## AlGaAsP in I2₁2₁2₁
HSE06 with spin-orbit coupling where it matters, at 300 K results
hole density-of-states effective mass (HSE06): 0.81 m_e

## SnHgTl₂Te₄ in I-42m
HSE06 with spin-orbit coupling where it matters, at 300 K results
hole density-of-states effective mass (HSE06): 0.63 m_e

## HgCuAgSiS₄ in I-4
HSE06 with spin-orbit coupling where it matters, at 300 K results
hole density-of-states effective mass (HSE06): 1.58 m_e

## arsenopyrite-type RuSbS
HSE06 with spin-orbit coupling where it matters, at 300 K results
hole density-of-states effective mass (HSE06): 1.12 m_e

## InScS₂ in P6₃/mmc
HSE06 with spin-orbit coupling where it matters, at 300 K results
hole density-of-states effective mass (HSE06): 0.39 m_e

## ZnInAsSe in R3m
HSE06 with spin-orbit coupling where it matters, at 300 K results
hole density-of-states effective mass (HSE06): 0.35 m_e

## SnMgCu₂Te₄ in I-42m
HSE06 with spin-orbit coupling where it matters, at 300 K results
hole density-of-states effective mass (HSE06): 0.63 m_e

## chalcopyrite-type ZnGeP₂
HSE06 with spin-orbit coupling where it matters, at 300 K results
hole density-of-states effective mass (HSE06): 0.49 m_e

## Hf₄BaN₆ in Cmcm
HSE06 with spin-orbit coupling where it matters, at 300 K results
hole density-of-states effective mass (HSE06): 2.25 m_e

## scheelite WSrO₄ in I4₁/a, carriers: holes
HSE06 with spin-orbit coupling where it matters, at 300 K results
hole density-of-states effective mass (HSE06): 3.76 m_e

## AlCdAgTe₃ in Cm
HSE06 with spin-orbit coupling where it matters, at 300 K results
hole density-of-states effective mass (HSE06): 0.55 m_e

## Al₂SbAs in P-4m2
HSE06 with spin-orbit coupling where it matters, at 300 K results
hole density-of-states effective mass (HSE06): 0.33 m_e

## BeMgS₂ in I-42d
HSE06 with spin-orbit coupling where it matters, at 300 K results
hole density-of-states effective mass (HSE06): 1.27 m_e

## Cu₂SiTe₂Se in Cmc2₁
HSE06 with spin-orbit coupling where it matters, at 300 K results
hole density-of-states effective mass (HSE06): 0.94 m_e

## black ZnP₂
HSE06 with spin-orbit coupling where it matters, at 300 K results
hole density-of-states effective mass (HSE06): 1.20 m_e

## ScAgSe₂ in P-3m1
HSE06 with spin-orbit coupling where it matters, at 300 K results
hole density-of-states effective mass (HSE06): 0.33 m_e